Computed values

Formula	System	Method	Ground-state Bader charge of Ir [e]	net Bader charge of the core-ionized iridium atom, core-hole charge included [e]
Ir(111), with a quarter layer of O in fcc hollows (2×2)	surface Ir atom (bonded to 9 Ir, and to 2 C of the adsorbate; 1.0 Å below the adsorbate-free surface's top heavy atom) beside intact adsorbed C2H4, coverage 0.98 per nm²	r2SCAN on r2SCAN+rVV10 geometries	0.07	-0.09